Relaxed structures from a DFT study of interstitial N at the threading edge (a-type) dislocation in GaN (P63mc)

They can include metastable forms and reference structures, such as a clean host or a free molecule. Learned potentials proposed many of the starting structures, and made any amorphous part.

The defect in the dipole's cell (Ga340N341, charge +1), relaxed in r2SCAN:
681
Lattice="27.1075 0 -0.0001 1.6682 27.6389 -0.0003 0 0 10.3674" pbc="T T T"
Ga 19.447 0.151 0.003
Ga 22.801 0.169 0.006
Ga 16.06 0.31 0.001
Ga 26.218 0.362 0.009
Ga 12.656 0.534 0
Ga 2.519 0.551 0.006
Ga 5.913 0.706 0.003
Ga 9.27 0.704 0.001
Ga 21.129 2.881 0.001
Ga 24.448 2.938 0.002
Ga 0.718 3.098 0.002
Ga 4.138 3.298 0.002
Ga 7.601 3.471 0.001
Ga 24.288 8.412 0
Ga 27.396 8.527 0
Ga 22.704 11.171 0
Ga 25.758 11.26 0.002
Ga 24.21 13.995 0.003
Ga 27.212 14.183 0.003
Ga 3.075 14.446 -0.001
Ga 25.665 16.897 0.01
Ga 1.528 17.162 0.006
Ga 4.563 17.334 0.002
Ga 24.065 19.594 0.023
Ga 27 19.875 0.015
Ga 2.954 20.051 0.009
Ga 6.066 20.15 0.003
Ga 9.194 20.167 -0.001
Ga 24.944 22.483 0.024
Ga 28.237 22.704 0.014
Ga 4.377 22.846 0.006
Ga 7.61 22.912 0.001
Ga 22.804 24.982 0.011
Ga 26.296 25.259 0.017
Ga 2.588 25.456 0.01
Ga 5.936 25.596 0.004
Ga 9.245 25.641 0.001
N 21.158 8.392 1.948
N 24.288 8.42 1.949
N 18.038 8.451 1.946
N 27.397 8.54 1.947
N 14.951 8.59 1.943
N 3.329 8.752 1.938
N 11.933 8.797 1.932
N 6.156 9.156 1.888
N 9.116 9.186 1.883
N 19.646 11.217 1.939
N 22.701 11.19 1.941
N 25.747 11.282 1.942
N 16.619 11.355 1.938
N 1.647 11.477 1.94
N 13.624 11.545 1.934
N 4.582 11.783 1.923
N 10.691 11.821 1.918
N 7.633 11.923 1.915
N 21.183 13.982 1.931
N 24.195 14.026 1.937
N 18.192 14.122 1.932
N 27.191 14.208 1.941
N 15.202 14.305 1.933
N 3.052 14.471 1.937
N 12.226 14.523 1.93
N 6.095 14.628 1.931
N 9.179 14.644 1.929
N 22.666 16.766 1.923
N 19.755 16.889 1.921
N 25.648 16.923 1.942
N 16.766 17.061 1.928
N 1.51 17.185 1.946
N 4.552 17.349 1.942
N 13.773 17.256 1.934
N 7.637 17.414 1.938
N 10.724 17.381 1.936
N 24.077 19.605 1.941
N 18.378 19.785 1.914
N 21.284 19.87 1.923
N 15.385 19.984 1.932
N 12.312 20.113 1.94
N 6.066 20.154 1.947
N 9.196 20.171 1.944
N 17.299 22.616 1.937
N 14.058 22.791 1.947
N 19.45 0.117 1.974
N 22.791 0.133 1.977
N 16.076 0.262 1.968
N 26.212 0.323 1.972
N 2.516 0.516 1.969
N 12.665 0.496 1.965
N 5.912 0.683 1.971
N 9.273 0.68 1.97
N 17.825 2.906 1.964
N 21.126 2.859 1.966
N 24.442 2.91 1.967
N 0.716 3.064 1.966
N 14.475 3.053 1.963
N 4.137 3.261 1.97
N 11.063 3.269 1.967
N 7.602 3.458 1.982
N 19.519 5.624 1.957
N 22.764 5.617 1.959
N 16.264 5.71 1.958
N 26.035 5.689 1.961
N 2.258 5.848 1.964
N 12.955 5.873 1.96
N 5.682 6.117 1.974
N 9.539 6.151 1.971
N 27.001 19.892 1.952
N 2.953 20.06 1.95
N 20.706 22.097 1.975
N 24.959 22.48 1.977
N 28.237 22.692 1.966
N 4.377 22.834 1.959
N 7.611 22.903 1.955
N 10.835 22.888 1.952
N 22.792 24.94 1.992
N 19.352 25.065 1.972
N 26.293 25.221 1.981
N 2.586 25.424 1.969
N 15.908 25.372 1.959
N 5.935 25.574 1.965
N 9.246 25.622 1.963
N 12.556 25.553 1.96
N 21.582 21.125 2.341
Ga 19.466 1.989 2.594
Ga 22.79 2.001 2.596
Ga 16.119 2.123 2.591
Ga 26.168 2.161 2.598
Ga 12.722 2.34 2.594
Ga 2.467 2.352 2.599
Ga 5.898 2.539 2.601
Ga 9.301 2.539 2.598
Ga 21.138 4.711 2.592
Ga 17.871 4.759 2.59
Ga 24.415 4.758 2.593
Ga 0.631 4.899 2.595
Ga 14.568 4.899 2.589
Ga 4.025 5.094 2.6
Ga 11.182 5.109 2.594
Ga 7.594 5.32 2.635
Ga 19.579 7.47 2.592
Ga 22.732 7.461 2.593
Ga 25.885 7.53 2.594
Ga 16.444 7.553 2.59
Ga 1.898 7.671 2.595
Ga 13.35 7.699 2.59
Ga 4.928 7.879 2.594
Ga 10.341 7.908 2.589
Ga 21.166 10.227 2.592
Ga 18.091 10.29 2.59
Ga 24.253 10.255 2.594
Ga 15.055 10.433 2.587
Ga 27.315 10.377 2.593
Ga 3.22 10.588 2.589
Ga 12.058 10.635 2.583
Ga 6.14 10.947 2.586
Ga 9.14 10.971 2.583
Ga 19.649 13.041 2.588
Ga 22.703 13.011 2.591
Ga 25.748 13.11 2.592
Ga 16.637 13.192 2.584
Ga 1.647 13.312 2.591
Ga 13.644 13.385 2.583
Ga 4.614 13.593 2.59
Ga 10.672 13.629 2.586
Ga 7.64 13.718 2.587
Ga 21.181 15.781 2.592
Ga 24.215 15.836 2.59
Ga 18.191 15.947 2.575
Ga 27.212 16.035 2.596
Ga 15.205 16.14 2.581
Ga 3.078 16.294 2.594
Ga 12.212 16.346 2.585
Ga 6.111 16.443 2.591
Ga 9.172 16.459 2.588
Ga 22.684 18.538 2.583
Ga 19.749 18.681 2.571
Ga 25.631 18.734 2.609
Ga 16.805 18.885 2.581
Ga 1.479 19.016 2.601
Ga 13.804 19.087 2.583
Ga 4.535 19.175 2.595
Ga 7.635 19.239 2.591
Ga 10.736 19.208 2.587
Ga 18.76 21.548 2.567
Ga 26.698 21.698 2.608
Ga 15.604 21.804 2.574
Ga 2.8 21.883 2.597
Ga 12.413 21.942 2.584
Ga 6.013 21.983 2.592
Ga 9.216 22.002 2.588
Ga 21.039 24.151 2.595
Ga 24.651 24.281 2.622
Ga 17.531 24.432 2.587
Ga 28.058 24.511 2.603
Ga 14.178 24.622 2.585
Ga 4.299 24.664 2.596
Ga 7.6 24.738 2.592
Ga 10.88 24.724 2.589
Ga 22.789 26.861 2.601
Ga 19.4 26.966 2.584
Ga 26.221 27.058 2.603
Ga 15.98 27.211 2.59
Ga 2.525 27.255 2.6
Ga 5.914 27.415 2.596
Ga 12.597 27.397 2.591
Ga 9.258 27.468 2.594
Ga 7.644 8.442 2.714
Ga 23.635 21.302 2.732
N 17.874 4.773 4.55
N 14.574 4.92 4.549
N 16.453 7.547 4.536
N 19.582 7.467 4.539
N 22.731 7.46 4.541
N 25.878 7.528 4.539
N 1.882 7.662 4.534
N 13.371 7.687 4.529
N 4.896 7.855 4.523
N 10.38 7.881 4.517
N 7.649 8.147 4.507
N 21.166 10.216 4.534
N 24.257 10.243 4.535
N 18.086 10.274 4.531
N 15.049 10.412 4.529
N 27.324 10.359 4.534
N 3.231 10.569 4.528
N 12.052 10.616 4.523
N 6.157 10.903 4.504
N 9.128 10.93 4.5
N 19.64 13.022 4.525
N 22.709 12.994 4.529
N 25.767 13.085 4.53
N 16.621 13.166 4.524
N 1.667 13.291 4.531
N 13.63 13.364 4.525
N 4.633 13.569 4.522
N 10.659 13.606 4.517
N 7.643 13.697 4.515
N 21.179 15.755 4.519
N 24.239 15.797 4.521
N 18.171 15.913 4.51
N 27.229 16.014 4.534
N 15.199 16.126 4.524
N 3.094 16.275 4.533
N 12.204 16.329 4.525
N 6.118 16.429 4.528
N 9.17 16.445 4.525
N 22.691 18.471 4.486
N 19.783 18.637 4.482
N 25.627 18.713 4.537
N 16.845 18.885 4.521
N 1.479 19 4.543
N 13.817 19.074 4.528
N 4.538 19.166 4.539
N 7.637 19.232 4.536
N 10.74 19.199 4.533
N 18.88 21.595 4.515
N 15.637 21.803 4.533
N 12.426 21.942 4.541
N 6.013 21.987 4.548
N 9.221 22.005 4.544
N 14.185 24.637 4.549
N 19.467 2.01 4.56
N 22.793 2.023 4.561
N 16.114 2.159 4.553
N 26.168 2.193 4.559
N 2.467 2.385 4.561
N 12.722 2.37 4.557
N 5.9 2.562 4.569
N 9.301 2.56 4.568
N 21.14 4.723 4.551
N 24.414 4.775 4.552
N 0.626 4.922 4.553
N 4.021 5.122 4.561
N 11.188 5.133 4.557
N 7.601 5.331 4.593
N 23.558 21.337 4.608
N 26.688 21.705 4.566
N 2.797 21.887 4.554
N 20.997 24.18 4.55
N 24.629 24.317 4.587
N 17.54 24.459 4.551
N 28.048 24.536 4.567
N 4.296 24.684 4.559
N 10.884 24.737 4.551
N 7.602 24.753 4.554
N 22.787 26.876 4.575
N 19.388 27.025 4.551
N 26.219 27.092 4.567
N 15.98 27.243 4.554
N 2.524 27.288 4.562
N 5.916 27.44 4.561
N 12.597 27.419 4.557
N 9.259 27.488 4.559
Ga 19.449 0.162 5.189
Ga 22.805 0.176 5.192
Ga 16.053 0.327 5.185
Ga 26.219 0.363 5.193
Ga 12.655 0.535 5.184
Ga 2.52 0.551 5.19
Ga 5.913 0.706 5.187
Ga 9.271 0.703 5.185
Ga 17.822 2.936 5.183
Ga 21.13 2.885 5.185
Ga 24.45 2.94 5.186
Ga 0.719 3.098 5.186
Ga 14.467 3.093 5.18
Ga 4.138 3.297 5.185
Ga 11.059 3.306 5.181
Ga 7.601 3.471 5.185
Ga 19.521 5.634 5.18
Ga 22.766 5.627 5.181
Ga 16.266 5.72 5.176
Ga 26.035 5.703 5.18
Ga 2.254 5.863 5.176
Ga 12.958 5.887 5.17
Ga 5.683 6.144 5.172
Ga 9.532 6.183 5.167
Ga 18.038 8.439 5.18
Ga 21.159 8.383 5.182
Ga 24.289 8.411 5.183
Ga 27.397 8.525 5.183
Ga 14.954 8.572 5.178
Ga 3.325 8.731 5.182
Ga 11.942 8.775 5.176
Ga 6.192 9.1 5.16
Ga 9.088 9.131 5.155
Ga 19.64 11.193 5.182
Ga 22.705 11.168 5.184
Ga 16.607 11.326 5.178
Ga 25.761 11.256 5.185
Ga 1.662 11.453 5.182
Ga 13.614 11.52 5.175
Ga 4.606 11.754 5.176
Ga 10.672 11.792 5.171
Ga 7.636 11.898 5.171
Ga 21.181 13.94 5.185
Ga 24.218 13.982 5.187
Ga 18.169 14.077 5.177
Ga 27.214 14.181 5.185
Ga 15.185 14.279 5.176
Ga 3.076 14.446 5.183
Ga 12.207 14.499 5.176
Ga 6.106 14.61 5.179
Ga 9.173 14.626 5.177
Ga 22.706 16.676 5.19
Ga 19.715 16.787 5.179
Ga 25.67 16.897 5.192
Ga 16.753 17.037 5.178
Ga 1.531 17.162 5.189
Ga 13.758 17.234 5.178
Ga 4.564 17.334 5.186
Ga 7.639 17.402 5.182
Ga 10.717 17.366 5.18
Ga 24.071 19.612 5.188
Ga 18.414 19.777 5.185
Ga 27.001 19.876 5.197
Ga 15.393 19.967 5.179
Ga 2.955 20.051 5.192
Ga 6.068 20.15 5.186
Ga 12.314 20.103 5.18
Ga 9.197 20.167 5.183
Ga 24.946 22.476 5.201
Ga 17.286 22.637 5.183
Ga 28.238 22.703 5.19
Ga 4.379 22.846 5.188
Ga 14.061 22.798 5.179
Ga 7.612 22.912 5.185
Ga 10.836 22.895 5.181
Ga 22.823 25.005 5.215
Ga 19.283 25.211 5.2
Ga 26.298 25.26 5.204
Ga 15.89 25.412 5.185
Ga 2.589 25.456 5.194
Ga 5.937 25.596 5.188
Ga 9.246 25.64 5.185
Ga 12.551 25.575 5.182
Ga 20.425 22.514 5.324
Ga 21.293 19.313 5.368
N 12.659 0.503 7.148
N 17.823 2.914 7.148
N 21.128 2.865 7.149
N 14.467 3.066 7.146
N 19.52 5.626 7.141
N 22.765 5.618 7.142
N 16.262 5.712 7.141
N 26.036 5.689 7.144
N 2.259 5.847 7.147
N 12.951 5.877 7.144
N 18.037 8.449 7.13
N 21.159 8.39 7.132
N 24.289 8.417 7.133
N 27.399 8.536 7.131
N 14.949 8.588 7.127
N 3.33 8.751 7.122
N 11.932 8.798 7.116
N 6.156 9.156 7.072
N 9.115 9.187 7.067
N 19.644 11.21 7.123
N 22.702 11.183 7.125
N 16.615 11.347 7.121
N 25.752 11.272 7.126
N 1.649 11.474 7.123
N 13.623 11.545 7.117
N 4.582 11.783 7.106
N 10.69 11.821 7.102
N 7.633 11.923 7.098
N 21.182 13.963 7.115
N 24.207 14.001 7.121
N 18.179 14.099 7.115
N 27.195 14.201 7.124
N 15.199 14.305 7.117
N 3.054 14.47 7.12
N 12.224 14.523 7.113
N 6.095 14.628 7.115
N 9.178 14.644 7.112
N 22.698 16.702 7.109
N 19.716 16.821 7.103
N 25.658 16.905 7.125
N 16.761 17.061 7.115
N 1.515 17.183 7.129
N 4.554 17.349 7.125
N 13.768 17.256 7.117
N 7.638 17.414 7.122
N 10.723 17.381 7.12
N 24.092 19.554 7.107
N 18.385 19.8 7.101
N 27.01 19.89 7.138
N 15.379 19.986 7.116
N 2.958 20.061 7.134
N 12.31 20.113 7.123
N 6.067 20.154 7.131
N 9.196 20.172 7.127
N 17.271 22.622 7.122
N 28.253 22.698 7.145
N 4.382 22.836 7.142
N 14.051 22.792 7.13
N 7.611 22.903 7.138
N 10.833 22.889 7.135
N 15.894 25.384 7.143
N 5.935 25.575 7.149
N 9.245 25.623 7.146
N 12.552 25.555 7.143
N 19.446 0.135 7.159
N 22.792 0.14 7.162
N 16.056 0.3 7.151
N 26.212 0.323 7.156
N 2.516 0.516 7.153
N 5.912 0.683 7.155
N 9.271 0.681 7.153
N 24.443 2.912 7.151
N 0.717 3.064 7.15
N 4.137 3.261 7.153
N 11.06 3.272 7.151
N 7.601 3.459 7.166
N 5.682 6.117 7.158
N 9.537 6.152 7.154
N 21.275 19.54 7.165
N 20.471 22.437 7.154
N 25.002 22.492 7.156
N 22.78 24.96 7.186
N 19.292 25.186 7.159
N 26.29 25.222 7.167
N 2.587 25.426 7.153
Ga 18.831 21.598 7.734
Ga 19.468 1.999 7.778
Ga 22.79 2.004 7.78
Ga 16.109 2.143 7.777
Ga 26.168 2.162 7.782
Ga 12.719 2.345 7.778
Ga 2.467 2.352 7.783
Ga 5.898 2.539 7.784
Ga 9.3 2.541 7.782
Ga 21.139 4.714 7.776
Ga 17.87 4.764 7.774
Ga 24.415 4.759 7.777
Ga 0.632 4.899 7.778
Ga 14.564 4.906 7.773
Ga 4.026 5.094 7.783
Ga 11.18 5.111 7.778
Ga 7.594 5.321 7.819
Ga 19.579 7.47 7.776
Ga 22.733 7.46 7.777
Ga 25.886 7.528 7.778
Ga 16.442 7.554 7.774
Ga 1.899 7.669 7.779
Ga 13.347 7.701 7.774
Ga 4.928 7.879 7.778
Ga 10.341 7.909 7.773
Ga 21.166 10.224 7.776
Ga 18.089 10.286 7.774
Ga 24.254 10.252 7.778
Ga 15.051 10.43 7.771
Ga 27.318 10.373 7.778
Ga 3.222 10.587 7.773
Ga 12.056 10.636 7.767
Ga 6.141 10.947 7.77
Ga 9.139 10.971 7.767
Ga 19.645 13.034 7.772
Ga 22.705 13.003 7.776
Ga 25.757 13.097 7.778
Ga 16.628 13.181 7.769
Ga 1.651 13.309 7.775
Ga 13.641 13.385 7.766
Ga 4.616 13.592 7.774
Ga 10.67 13.629 7.769
Ga 7.64 13.718 7.771
Ga 21.177 15.769 7.768
Ga 24.23 15.806 7.783
Ga 18.173 15.922 7.768
Ga 27.221 16.026 7.78
Ga 15.201 16.143 7.765
Ga 3.082 16.293 7.778
Ga 12.21 16.346 7.769
Ga 6.112 16.443 7.775
Ga 9.172 16.459 7.772
Ga 22.68 18.485 7.793
Ga 19.755 18.642 7.766
Ga 25.651 18.71 7.792
Ga 16.819 18.9 7.759
Ga 1.487 19.014 7.784
Ga 13.805 19.088 7.767
Ga 4.538 19.175 7.779
Ga 7.635 19.239 7.774
Ga 10.736 19.208 7.771
Ga 26.737 21.701 7.795
Ga 15.607 21.809 7.759
Ga 2.81 21.884 7.781
Ga 12.411 21.942 7.767
Ga 6.015 21.983 7.776
Ga 9.216 22.002 7.772
Ga 20.956 24.168 7.784
Ga 24.635 24.288 7.804
Ga 17.526 24.443 7.761
Ga 28.058 24.515 7.787
Ga 14.175 24.624 7.768
Ga 4.299 24.665 7.779
Ga 7.6 24.739 7.776
Ga 10.879 24.725 7.772
Ga 22.782 26.864 7.783
Ga 19.377 27.017 7.783
Ga 26.218 27.06 7.786
Ga 15.975 27.221 7.774
Ga 2.525 27.256 7.783
Ga 5.914 27.415 7.78
Ga 12.595 27.4 7.775
Ga 9.257 27.469 7.777
Ga 7.644 8.441 7.898
Ga 23.803 21.231 7.893
N 19.466 2.003 9.745
N 22.791 2.018 9.746
N 16.117 2.15 9.742
N 26.168 2.192 9.743
N 2.466 2.385 9.745
N 12.722 2.37 9.742
N 21.139 4.721 9.735
N 17.874 4.77 9.734
N 24.413 4.774 9.736
N 0.625 4.922 9.736
N 14.575 4.917 9.734
N 4.021 5.122 9.745
N 11.189 5.133 9.741
N 16.454 7.546 9.72
N 19.582 7.467 9.724
N 22.731 7.46 9.725
N 25.878 7.528 9.723
N 1.881 7.663 9.718
N 13.372 7.686 9.713
N 4.896 7.855 9.707
N 10.38 7.88 9.701
N 7.649 8.147 9.691
N 21.166 10.217 9.718
N 24.256 10.245 9.72
N 18.087 10.274 9.716
N 15.05 10.412 9.713
N 27.321 10.361 9.719
N 3.231 10.569 9.712
N 12.052 10.615 9.707
N 6.157 10.903 9.687
N 9.127 10.93 9.683
N 19.64 13.023 9.71
N 22.706 12.996 9.714
N 25.762 13.091 9.717
N 16.623 13.167 9.711
N 1.666 13.291 9.716
N 13.63 13.363 9.709
N 4.632 13.569 9.706
N 10.658 13.606 9.701
N 7.643 13.697 9.699
N 21.172 15.759 9.7
N 24.219 15.815 9.717
N 18.178 15.918 9.708
N 27.225 16.014 9.719
N 15.195 16.122 9.708
N 3.092 16.275 9.717
N 12.202 16.328 9.709
N 6.117 16.429 9.712
N 9.169 16.444 9.709
N 22.652 18.509 9.72
N 19.764 18.64 9.698
N 25.623 18.714 9.722
N 16.818 18.877 9.702
N 1.478 19 9.727
N 13.805 19.073 9.713
N 4.536 19.166 9.723
N 7.635 19.232 9.719
N 10.735 19.198 9.716
N 23.574 21.325 9.732
N 18.771 21.593 9.698
N 15.609 21.806 9.722
N 2.794 21.887 9.739
N 12.415 21.943 9.725
N 6.011 21.987 9.732
N 9.217 22.005 9.728
N 17.531 24.462 9.734
N 14.182 24.639 9.734
N 4.295 24.684 9.742
N 10.882 24.738 9.735
N 7.6 24.753 9.737
N 15.979 27.244 9.739
N 2.523 27.288 9.746
N 5.915 27.441 9.745
N 12.597 27.421 9.741
N 9.259 27.489 9.743
N 5.899 2.562 9.753
N 9.3 2.561 9.752
N 7.6 5.331 9.777
N 26.685 21.705 9.753
N 20.981 24.108 9.777
N 24.623 24.313 9.769
N 28.046 24.535 9.751
N 22.781 26.864 9.76
N 19.392 26.996 9.756
N 26.217 27.091 9.751
Ga 21.271 19.719 10.177
Ga 20.593 22.216 10.182
Ga 6.192 9.1 10.343
Ga 9.088 9.131 10.339
Ga 19.731 16.829 10.348
Ga 18.384 19.778 10.335
Ga 17.271 22.638 10.34
Ga 17.822 2.932 10.366
Ga 14.469 3.088 10.365
Ga 11.059 3.306 10.364
Ga 19.521 5.633 10.364
Ga 22.765 5.627 10.365
Ga 16.267 5.719 10.36
Ga 26.034 5.703 10.364
Ga 2.253 5.863 10.36
Ga 12.959 5.885 10.354
Ga 5.683 6.145 10.356
Ga 9.532 6.183 10.351
Ga 18.039 8.439 10.364
Ga 21.159 8.384 10.366
Ga 14.955 8.572 10.363
Ga 3.325 8.732 10.366
Ga 11.942 8.774 10.36
Ga 19.64 11.195 10.365
Ga 16.608 11.328 10.362
Ga 1.661 11.454 10.366
Ga 13.614 11.519 10.359
Ga 4.606 11.754 10.36
Ga 10.672 11.791 10.355
Ga 7.635 11.897 10.355
Ga 21.179 13.95 10.363
Ga 18.173 14.084 10.359
Ga 15.184 14.278 10.358
Ga 12.207 14.498 10.36
Ga 6.105 14.61 10.363
Ga 9.172 14.626 10.361
Ga 22.674 16.718 10.365
Ga 16.75 17.036 10.353
Ga 13.756 17.233 10.36
Ga 7.638 17.402 10.366
Ga 10.715 17.366 10.363
Ga 15.38 19.969 10.356
Ga 12.307 20.104 10.363
Ga 14.049 22.801 10.359
Ga 10.831 22.896 10.365
Ga 19.31 25.139 10.364
Ga 15.893 25.411 10.363
Ga 12.55 25.576 10.365
